Calculated properties

ωB97M(2)//PBE0-D3(BJ) predicts that the gas-phase reaction Cr(CO)5(OH2) → Cr(CO)4(OH2) + CO (remark: this method missed its lab check; a structure keeps a stray imaginary mode) has a bond dissociation enthalpy at 298 K of 139.9 kJ/mol.
rev-vdW-DF2 predicts that MoO/Mo3Si(110) (Si-terminated) has a net Bader charge on the adsorbate of -0.69 e, a work function change on adsorption (one adsorbate per 1.35 nm²) of 0.08 eV and a highest harmonic wavenumber of the adsorbate of 600 cm-1.
transition-state theory on optB88-vdW//r²SCAN+rVV10 gives the reaction O-H* + Ru(EtCp)2 → O-Ru(EtCp)* + EtCpH (Ru(EtCp)2 = bis(ethylcyclopentadienyl)ruthenium) at a full inhibitor layer of acetic acid (bound by AcOH + OH* → C2H3O2* + H2O; 3.9 per nm²), less one molecule per cell, on amorphous Ta2O5 with 4.7 OH/nm² (1.27 nm² cell, gas at 10 Pa) (remark: not checked against measurements; no saddle was found; one patch of a glass that a learned potential made; other bonds change too; the products lie above the transition state; the slab has a lower form; with estimated vibrations) a log10 of the net rate per site in s⁻¹, ignoring competing reactions (150 °C) of -13.4, a log10 of the net rate per site in s⁻¹, ignoring competing reactions (250 °C) of -7.3 and a log10 of the net rate per site in s⁻¹, ignoring competing reactions (350 °C) of -4.4.
ωB97M-V/SMD//B3LYP-D4 predicts that the first reaction intermediate formed when the HF2⁻ ion cleaves the Si-Ge bond of SiH2(GeH3)-GeH3 (a model cluster for SiGe) in aqueous solution (3 further explicit waters, etchant at 1 mol/L, associative path; at this point: adduct) has a Si-Ge Wiberg bond order (bond to the leaving group) of 0.82, an intrinsic atomic orbital charge on the central Si of 0.53 e, an intrinsic atomic orbital charge on the leaving Ge of 0.05 e and a Si-F Wiberg bond order (new bond) of 0.24.
rev-vdW-DF2//r²SCAN+rVV10 gives HfI4 adsorbed on a full inhibitor layer of (dimethylamino)trimethylsilane (bound by SiMe3(NMe2) → SiC5H14N* + ½ H2; 2.0 per nm²) on W (110), bare (1.48 nm² cell) (remark: not checked against measurements; it binds more strongly between the inhibitors) a molecular adsorption energy (negative if bound) of -0.41 eV.
LAK on r²SCAN geometries gives an O atom (bonded to 3 Ga; 2.77 Å from the defect) at an O vacancy (charge 0; the missing O was bonded to 3 Ga; nearest metals Ga at 1.4 Å, Ga at 1.5 Å, Ga at 2.3 Å, Ga at 2.7 Å and Ga at 3.4 Å) in a-In-Ga-O (cation ratio In:Ga = 1:5) (remark: such values missed their lab check; a learned potential made the glass; includes a lasting rearrangement of the glass) a quadrupole coupling C_Q of ¹⁷O of 5.93 MHz.
ωB97X-D3(BJ) predicts that an intermediate of the gas-phase ligand exchange Rh(C2H4)2(acac) + AlH3 → RhH(C2H4)2 + AlH2(acac) (singlet, with both the old and the new bonds; acac: acetylacetonate) has a Al-O distance (bond that the reaction forms) of 1.75 Å and a Al-O Mayer bond order (bond that the reaction forms) of 0.89.
PBEsol + harmonic transition-state theory on rescaled r²SCAN geometries and vibrations predicts that H migration by the interstitial mechanism in Zr in P63/mmc (no tunneling, in the slowest direction, nearly isotropic) (remark: the same calculation in r2SCAN missed its lab check on activation energies) has a log10 of the diffusivity in m²/s (100 °C) of -12.6, a log10 of the diffusivity in m²/s (400 °C) of -9.7, a log10 of the diffusivity in m²/s (800 °C) of -8.4, an activation energy of diffusion (Arrhenius slope at 400 °C) of 0.46 eV and a log10 of the diffusion prefactor D0 in m²/s (400 °C) of -6.2.